Computed values

* rhombohedral GaAl₃N₄ (gallium aluminum nitride) (R3̄m): GGA-PBEsol (remark: without LO-TO splitting) highest zone-center phonon frequency 807 cm-1